amorphous form of In<sub>2</sub>O<sub>3</sub>, O atom (bonded to 4 In; 3.53 Å from the defect) at interstitial H (charge -1; as a hydroxyl; nearest metals In at 2.7 Å, In at 2.8 Å, In at 2.9 Å, In at 3.0 Å and In at 3.1 Å) / HSE06 on r2SCAN geometries (remark: such values missed their lab check; a learned potential made the glass; it may ionize in a larger cell; metals trap two of the electrons, and in HSE06 such forms are almost never as stable as charge +1) / C_Q (e²qQ/h) of ¹⁷O 2.39 MHz
a-Al<sub>2</sub>O<sub>3</sub> with a surface OH coverage of 7.2 per nm², reaction Mo(CO)6 → Mo(CO)5* + CO at a full inhibitor layer of butyltrihydroxysilane (bound by Si(nBu)(OH)3 + OH* → SiC4H11O3* + H2O; 3.6 per nm²), less one molecule per cell,, supercell area 1.11 nm², p<sub>gas</sub> = 10 Pa / transition-state theory on rev-vdW-DF2//r2SCAN+rVV10 (remark: not checked against measurements; one patch of a glass that a learned potential made; the slab has a lower form; with estimated vibrations) / lg(k/s⁻¹) for the reaction starting from the adsorbed state, 250 °C -11.0
Cl on O's site in amorphous In-Zn oxide (In:Zn = 1:2), mean over sites, Fermi level at the conduction band minimum, against ½Cl2 and ½O2 / HISS (remark: a learned potential made the glass; not checked against measurements) / defect formation energy E^f[X^q] for q = +1 1.57 eV
F-decorated O vacancy near the interface of amorphous Al<sub>2</sub>O<sub>3</sub> on amorphous In<sub>3</sub>GaZn<sub>2</sub>O<sub>8</sub>, within non-crystalline Al<sub>2</sub>O<sub>3</sub>, 0.4 Å from interface no. 2 / r²SCAN (remark: one site in one model; a nearby site is lower; a lower state of another sort isn't counted; includes a wider rearrangement of the stack; a lower structure may be missing; not checked against measurements) / fluorine binding energy with respect to interstitial F 4.8 Å into amorphous Al<sub>2</sub>O<sub>3</sub> (positive = bound), Fermi level at the valence-band maximum of amorphous In<sub>3</sub>GaZn<sub>2</sub>O<sub>8</sub> 1.66 eV / E<sub>bind</sub> (> 0 if bound) relative to interstitial F 4.8 Å into amorphous Al<sub>2</sub>O<sub>3</sub>, E<sub>F</sub> at mid-gap (a-In<sub>3</sub>GaZn<sub>2</sub>O<sub>8</sub>) 1.66 eV / E<sub>B</sub>, positive when bound, relative to interstitial F 4.8 Å deep in amorphous Al<sub>2</sub>O<sub>3</sub>, E<sub>F</sub> = E<sub>CBM</sub> of amorphous In<sub>3</sub>GaZn<sub>2</sub>O<sub>8</sub> 1.66 eV
a-InGaO (In:Ga = 1:1), O atom (bonded to 2 In and 2 Ga at 1.90 to 2.37 Å), no defects, quench #4 / HSE06 on r2SCAN geometries (remark: such values missed their lab check; a learned potential made the glass) / C_Q (e²qQ/h) of ¹⁷O 2.68 MHz
LaIn3 (space group Pm-3m), r2SCAN structure / HSE06 + Boltzmann transport with a constant relaxation time (remark: the same calculation in r2SCAN missed its lab check on Hall coefficients for a constant mean free path; the mean Hall coefficient's sign depends on the scattering that is assumed) / ordinary R<sub>H</sub> (295 K, B → 0) -3.31 ×10⁻¹⁰ m³/C
amorphous multicomponent oxide with In, Ga and Zn cations in a mole ratio of 1:2:1, O atom (neighbours Ga at 1.81 Å (which has 3 O), In at 2.07 Å (5 O), Zn at 2.07 Å (4 O); 4.4 Å from the defect) at an O vacancy holding one H (charge 0; as H on metal; the missing O was bonded to 1 In, 1 Ga and 1 Zn; nearest metals Ga at 1.8 Å, In at 2.1 Å, Zn at 2.5 Å, Ga at 2.9 Å and Zn at 3.1 Å) / LAK on r2SCAN geometries (remark: a learned potential made the glass; it may ionize in a larger cell; this form is never the stable one in HSE06) / s-orbital spin population in the atom's PAW sphere 0.004 electrons / α minus β p-electron population in the atom's PAW sphere 0.051 electrons
GaAl7N8 (space group Cm), interstitial Mo, an ordered alloy, with the pure elements as reservoirs / HSE06 (remark: a lower state may be missing; the guest may have taken a host atom's site; an unsure finite-size correction; a hybrid suits this metal reservoir poorly; not checked against measurements) / ΔE<sub>f</sub>(q = +5) with the Fermi energy at the VBM 0.24 eV
Ru(CH2) adsorbed on Ru(0001) / RPBE//rev-vdW-DF2 (remark: the same calculation in rev-vdW-DF2 missed its lab check) / formation energy, ΔE<sub>form</sub>, using solid Ru, CH<sub>4</sub> gas and H<sub>2</sub> gas as references 2.24 eV
titanium aluminide (space group P4/mmm), unsupported (110) film with a thickness of 0.42 nm, made, indices of the four-atom cell, 3 atomic layers, both faces Al-terminated, 300 K, current along [001] / PBEsol on rescaled r2SCAN geometries (remark: not checked against measurements) / ballistic Landauer conductance per width 3.63 G₀/nm / specific ballistic conductance G<sub>b</sub>/A 0.670 ×10¹⁵ S/m² / ratio of ballistic conductance per cross-sectional area to that of the bulk 0.903 / conductivity relative to bulk at the same constant relaxation time 0.848
Ca<sub>2</sub>Pd<sub>3</sub>Ge (space group R-3m) / GGA-PBEsol (remark: not checked against measurements) / square of the intraband plasma energy along the a axis 11.9 eV² / square of the intraband plasma energy along the c axis 30.1 eV²
β-Si3N4 (space group P63/m), As on N's site, on the N site with 3 Si neighbours at a mean 1.74 Å, net spin 0 μB at charge -2 and 1 μB at charge -3 / HSE06 (remark: it has rearranged away from the named sites; one charge is never the lowest (negative U); such values missed their lab check) / Franck–Condon shift d<sub>FC</sub> in charge state -2, from the geometry of charge state -3 1.08 eV / S (q = -2, from the q = -3 geometry) 43 / effective phonon energy ħΩ in charge state -2, along the -2/-3 configuration coordinate 21 meV / Franck–Condon shift d<sub>FC</sub> in charge state -3, from the geometry of charge state -2 1.16 eV / S (q = -3, from the q = -2 geometry) 42 / effective phonon energy ħΩ in charge state -3, along the -2/-3 configuration coordinate 24 meV
3-atom Mo cluster on Mo(110), with half a layer of O in threefold hollows (2×1), putative ground state, reactive adsorption included / RPBE (remark: the same calculation in r2SCAN+rVV10 missed its lab check; it reacts with the surface, and a lower structure may well be missing) / cluster binding energy per atom vs. separated adatoms on the surface (positive = bound) 1.12 eV / energy per atom above the bulk-metal reference 0.90 eV / per-atom atomization energy of the supported cluster, to free atoms and the bare surface 4.75 eV
the reaction BC* → B* + C* on Al-terminated RuAl(100) / harmonic transition-state theory on rev-vdW-DF2 (remark: this method missed its lab check on barriers) / log10(k<sub>f</sub>/s⁻¹) at 200 °C -8.7 / log10(k<sub>f</sub>/s⁻¹) at 300 °C -5.0 / log10(k<sub>f</sub>/s⁻¹) at 400 °C -2.3 / common logarithm of the rate constant of the back reaction in s⁻¹ per site, at 300 °C and unit coverages 7.8
amorphous form of InGaZnO<sub>4</sub>, Ga atom (neighbours O at 1.91, 1.92, 2.04 and 2.08 Å; nearest metal In at 2.99 Å; 2.21 Å from the defect) with the most spin in its sphere at an O vacancy (charge +1; the missing O was bonded to 1 In and 2 Ga; nearest metals Ga at 2.2 Å, In at 2.3 Å, Ga at 2.9 Å, In at 2.9 Å and Zn at 3.6 Å) / HSE06 on r2SCAN geometries (remark: not checked against measurements; a learned potential made the glass; this method's Ga and In couplings were 30 to 70% too small in two measured radicals; the isotropic part lacks core polarization; this form is never the stable one in HSE06) / isotropic component of the ⁶⁹Ga hyperfine coupling tensor 1265 MHz / smallest-magnitude ⁶⁹Ga A-tensor principal value 1216 MHz / ⁶⁹Ga hyperfine principal value (intermediate in magnitude) 1219 MHz / principal value of A(⁶⁹Ga) with the largest magnitude 1360 MHz
wurtzite cadmium selenide, cadmium-site sodium (NaCd) / HSE06 (remark: not checked against measurements) / lowest stable defect charge state -1 e
Ta solute at the Σ5(210)[001] STGB in fcc Ir, one segregated atom for every 0.83 nm² of boundary / r²SCAN (remark: this method missed its lab check) / minimum segregation energy over all sites, relative to a substitutional site in bulk Ir (negative if bound) -0.18 eV
restructured hexagonal La<sub>2</sub>O<sub>3</sub>(0001) surface, hydroxylated with OH groups, onto which 5.0 HCl per nm² have been adsorbed, removal of one surface atom as LaCl3(g), simulation cell with a 1.20 nm² cross-section parallel to the surface / HSE06//r2SCAN+rVV10 (remark: not checked against measurements; a rebuilt layer, which a real surface needn't reach; an upper bound) / lowest-energy removal cost among the sites examined, any ligands taken off the surface 3.44 eV
gas-phase reaction TaCl5 → TaCl4 + Cl / optB88-vdW//PBE0-D3(BJ) / enthalpy change for the reaction at 298 K 370.4 kJ/mol
α-cristobalite SiO<sub>2</sub>(101) with single silanols (one OH per surface Si) at 4.9 per nm², reaction O-MoOCl3* + NH3 → O-MoOCl2(NH2)* + HCl (co-reactant's ligand exchange; following O-H* + MoOCl4 → O-MoOCl3* + HCl; the grafted Mo is bonded to one O of the surface), cell cross-section 1.63 nm² parallel to the surface / r2SCAN+rVV10 (remark: this method missed its lab check on barriers; no saddle was found) / transition-state energy relative to the adsorbed state 1.80 eV
Al(CH<sub>3</sub>CH(CH<sub>2</sub>)CH<sub>3</sub>)(Cp)_ads → Al(Cp)_ads + CH<sub>3</sub>CH(CH<sub>2</sub>)CH<sub>3</sub>_ads on NiAl(110) (Al/Ni termination, Cp = cyclopentadienyl) / rev-vdW-DF2 / r(Al···C) of the scissile bond in the transition structure 2.73 Å / magnitude of the TS imaginary frequency with the slab atoms held fixed 81 cm-1 / Q<sub>ads</sub>^TS (Bader, net) 0.08 e / zero-point vibrational energy correction to the forward reaction barrier -0.01 eV
lithium–carbon neutral-atom pair in isolation, lowest-energy state found, with respect to the isolated atoms / scalar-relativistic PBE0 (remark: not checked against measurements) / interatomic potential at 0.25 Å 341.9 eV / interatomic potential at 0.3 Å 230.8 eV / interatomic potential at 0.35 Å 159.8 eV / interatomic potential at 0.4 Å 113.3 eV / interatomic potential at 0.45 Å 82.20 eV / interatomic potential at 0.5 Å 61.01 eV
tetragonal (P42/nmc) HfO2 with La on 12.5% of the cation sites and compensating vacancies on 3.12% of the O sites, with the dopants clustered on neighbouring sites, stress-free, Hf28La4O62 cell / GGA-PBEsol (remark: not checked against measurements; the tetragonal cell is distorted, and is tetragonal only on average) / mean high-frequency relative permittivity 5.06
amorphous In-Ga oxide (In:Ga = 3:1), In atom (bonded to 5 O; 3.26 Å from the defect) at an O vacancy holding two H (charge 0; as two H on metals; the missing O was bonded to 3 In; nearest metals In at 1.9 Å, In at 2.1 Å, In at 2.1 Å, In at 3.7 Å and In at 3.7 Å) / r²SCAN (remark: such values missed their lab check, which had only other elements; a learned potential made the glass) / quadrupole coupling constant C_Q of ¹¹⁵In 207 MHz / quadrupolar asymmetry 0.72